Simulation summary

Zr2Pd9Al (space group P4/mmm), point defect Al_Zr^{×}, 24-atom supercell, referenced to the pure elements by DFT-HSE06 (remark: doubtful: it includes the strain energy of another functional's geometry) -> defect formation enthalpy ΔH_f 1.17 eV
Ba2BO3Br (space group P-3m1), Ge substituting for B, 1 in 6 by DFT-HSE06 -> theoretical widest gap in the density of states around E_F 2.301 eV, theoretical E_gap (HOMO-LUMO) 1.902 eV, total spin moment per cell 1 μB, largest local magnetic moment (spin contribution) 0.304 μB
Mg2Ge3O8 (space group P63mc), point defect V_Mg^{×} (6-fold site), 26-atom supercell, referenced to the pure elements by BLYP (remark: doubtful: it includes the strain energy of another functional's geometry) -> defect formation enthalpy ΔH_f 9.47 eV
NiCu2Al (space group I-4m2) by EAM (force field) (remark: without LO-TO splitting) -> top zone-centre optical mode 303 1/cm
Rh4Zn3Sb (space group I4/mmm) by PET-OMAD-S (machine-learned potential) (remark: without LO-TO splitting) -> top zone-centre optical mode 227 1/cm
HfCuAl5 (space group P4/mmm) by DFT-PBEsol -> DOS near E_F (about ±0.4 eV) 0.426 states/eV per atom
Sr3Zn2Sn2 (space group Immm) by r2SCAN+SOC -> DOS near E_F (about ±0.4 eV) 0.442 states/eV per atom
VTaO4 (space group P21/c) by PBEsol+DMFT -> largest screened d-shell local moment in the paramagnetic phase 1.945 μB, highest instantaneous on-site magnetic moment of the d electrons 2.153 μB
SrCo2Ga9 (space group P6/mmm), Pd substituting for Co, 1 in 4 by DFT-PBEsol -> DOS near E_F (about ±0.4 eV) 0.291 states/eV per atom
La5Au (space group P4/mmm) by optPBE-vdW -> DOS near E_F (about ±0.2 eV) 1.540 states/eV per atom
MgLaSn (space group P4/nmm), (100) face, 18.4 Å thick film by DFT-PBEsol -> DOS near E_F (about ±0.2 eV) 0.866 states/eV per atom
RhBiSe (space group P213) by DFT-r2SCAN -> average volume per atom 21.2 Å³/atom
SrCuAsF (space group P4/nmm) by DFT-PBEsol -> formation enthalpy -1.78 eV/atom
A15 Ta3Au (space group Pm-3n), point defect Ag_Ta, site fraction 1/24 by PET-OMAD-S (machine-learned potential) -> substitutional energy 1.11 eV
In6GaAlN8 (space group Cm), point defect V_In^{×} (site 4 of 6), 32-atom supercell by B3PW91 -> theoretical widest gap in the density of states around E_F 1.331 eV, theoretical E_gap (HOMO-LUMO) 1.331 eV, total spin moment per cell 3 μB, largest local magnetic moment (spin contribution) 0.584 μB
YScInAl (space group F-43m), (110) face, 12.5 Å thick film by rev-vdW-DF2 (remark: doubtful: it includes the strain energy of another functional's geometry) -> surface energy γ 1.18 J m-2
Y4N2SSe2 (space group C2/m) by DFT-HSE06 (remark: doubtful) -> electron band mass 0.83 mₑ
AgGaSTe (space group Cc), (010) face, 8.4 Å thick film by HISS -> theoretical lowest direct band-gap energy E_dir 2.679 eV
ordered Hf0.25Zr0.75S2 (space group R-3m), atomically thin sheet, 3 monolayers by HSE06+D3 -> IP 7.04 eV
Au4SiGeO6 (space group P1) by TM -> lowest photon energy hν with α ≥ 10 μm⁻¹ 2.740 eV, spectral reflectance at 589 nm 21.20 %, refractive index n (λ = 589 nm) 2.695, k at 589 nm 0.162, refractive index n (λ = 193 nm) 1.883, k at 193 nm 1.173
Pt5Ag6 (space group Cm), Pd substituting for Pt (next to 8 Ag and 4 Pt), 1 in 15 by DFT-PBEsol -> DOS near E_F (about ±0.4 eV) 0.553 states/eV per atom
AuZnGe (space group F-43m), (110) face, 8.6 Å thick film by r2SCAN+SOC -> workfunction 4.64 eV
AgCuAl2Te4 (space group I-4), point defect Bi_Te, site fraction 1/16 by PET-OMAD-S (machine-learned potential) -> substitutional energy 1.46 eV
bismuth selenobromide (space group P3m1), atomically thin sheet, 4 monolayers by DFT (LDA) -> cleavage energy 0.20 J m-2